DFT results

## hexafluorobutadiene adsorbed on bare Pt(111), molecularly adsorbed at 0.94 per nm²
rev-vdW-DF2 results
shortest bond from adsorbate C to surface Pt: 2.04 Å